Calculated properties

1. rock-salt ScN [Fm-3m]: r²SCAN with spin–orbit coupling spin-orbit splitting energy Δ0 of the valence band 0.030 eV, energy separation of the spin-split valence bands 0.00 meV, linear spin-splitting coefficient for holes 0.00 eV Å, spin-orbit-induced spin splitting in the conduction band 0.00 meV, conduction-band spin-splitting constant α 0.00 eV Å
2. Cs2SeI6 [Fm-3m]: r²SCAN with spin–orbit coupling spin-orbit splitting energy Δ0 of the valence band 0.55 eV, energy separation of the spin-split valence bands 0.00 meV, linear spin-splitting coefficient for holes 0.00 eV Å, spin-orbit-induced spin splitting in the conduction band 0.00 meV, conduction-band spin-splitting constant α 0.00 eV Å
3. CuCo4InSe8 [F-43m]: r²SCAN with spin–orbit coupling spin-orbit splitting energy Δ0 of the valence band 0.38 eV, energy separation of the spin-split valence bands 0.00 meV, spin-orbit-induced spin splitting in the conduction band 0.00 meV
4. Fr2SiCl6 [Fm-3m]: r²SCAN with spin–orbit coupling spin-orbit splitting energy Δ0 of the valence band 0.068 eV, energy separation of the spin-split valence bands 0.00 meV, linear spin-splitting coefficient for holes 0.00 eV Å, spin-orbit-induced spin splitting in the conduction band 0.00 meV, conduction-band spin-splitting constant α 0.00 eV Å
5. ZnAlAsSe [R3m]: r²SCAN with spin–orbit coupling spin-orbit splitting energy Δ0 of the valence band 0.30 eV, energy separation of the spin-split valence bands 0.00 meV, spin-orbit-induced spin splitting in the conduction band 0.00 meV
6. Rb2NaInCl6 [Fm-3m]: r²SCAN with spin–orbit coupling spin-orbit splitting energy Δ0 of the valence band 0.067 eV, energy separation of the spin-split valence bands 0.00 meV, linear spin-splitting coefficient for holes 0.00 eV Å, spin-orbit-induced spin splitting in the conduction band 0.00 meV, conduction-band spin-splitting constant α 0.00 eV Å
7. Cs5AsSe4Cl2 [Amm2]: r²SCAN with spin–orbit coupling spin-orbit splitting energy Δ0 of the valence band 0.19 eV, energy separation of the spin-split valence bands 3 meV, spin-orbit-induced spin splitting in the conduction band 1 meV, conduction-band spin-splitting constant α 0.06 eV Å
8. CdZn2Se3 [Cc]: r²SCAN with spin–orbit coupling spin-orbit splitting energy Δ0 of the valence band 0.36 eV, energy separation of the spin-split valence bands 0.00 meV, spin-orbit-induced spin splitting in the conduction band 0.00 meV
9. NaAg3ZrTe4 [P-43m]: r²SCAN with spin–orbit coupling spin-orbit splitting energy Δ0 of the valence band 0.28 eV, energy separation of the spin-split valence bands 2 meV, spin-orbit-induced spin splitting in the conduction band 0.00 meV, conduction-band spin-splitting constant α 0.06 eV Å
10. Zn2Sn2SbP3 [C2]: r²SCAN with spin–orbit coupling spin-orbit splitting energy Δ0 of the valence band 0.24 eV, energy separation of the spin-split valence bands 13 meV, linear spin-splitting coefficient for holes 0.89 eV Å, spin-orbit-induced spin splitting in the conduction band 5 meV, conduction-band spin-splitting constant α 0.50 eV Å
11. B2AsP [I-42d]: r²SCAN with spin–orbit coupling spin-orbit splitting energy Δ0 of the valence band 0.12 eV, energy separation of the spin-split valence bands 0.00 meV, spin-orbit-induced spin splitting in the conduction band 0.00 meV
12. La2ICl5 [Pm]: r²SCAN with spin–orbit coupling spin-orbit splitting energy Δ0 of the valence band 0.70 eV, energy separation of the spin-split valence bands 0.00 meV, linear spin-splitting coefficient for holes 0.10 eV Å, spin-orbit-induced spin splitting in the conduction band 0.00 meV